Computed values

[rev-vdW-DF2] the reaction BH* → B* + H* on Ru(10-11) (remark: not checked against measurements): reaction energy (each species adsorbed separately) = -0.46 eV
[RPBE//r2SCAN+rVV10] amorphous SiO2 functionalized with Si-CH3 at 4.1 groups per nm², etch step (*O)3Si(CH3) + H2O(g) → (*O)3Si(OH) + CH4(g) (H2O replacing CH3), at the Si that starts bonded to O at 1.62, O at 1.64, O at 1.67 and C at 1.85 Å, whose 1.85 Å bond breaks, 1.45 nm² cell (remark: not checked against measurements; may include the release of crowding strain; one patch of a glass that a learned potential made; one site of one small amorphous model): reaction energy (from the separated reactants to the separated products) = -1.17 eV, reaction energy (from the separated reactants to the adsorbed products, before desorption) = -1.11 eV, desorption energy of the gaseous product = -0.07 eV
[rev-vdW-DF2//r2SCAN+rVV10] otherwise clean Si(001)-2×1, strained by −1.5% in its plane, reaction H* + H* → H2(g) (recombinative desorption) at neighbouring atoms of two dimers in one row (Si-H and Si-H), 2.29 nm² cell (remark: not checked against measurements; a state with two lone dangling bonds may have a lower, spin-polarized form): reaction energy (to the separated products) = 1.43 eV, reaction energy (to the adsorbed products, before desorption) = 1.36 eV, desorption energy of the gaseous product = 0.07 eV
[r2SCAN+rVV10//rev-vdW-DF2] reaction cod* + O* → cyclo[CH2CH2CHCHCH2CHCHCH]* + OH* on Rh(211), cod: 1,5-cyclooctadiene (remark: not checked against measurements; the slab's lower magnetic state isn't used): reaction energy (each species adsorbed separately) = -0.63 eV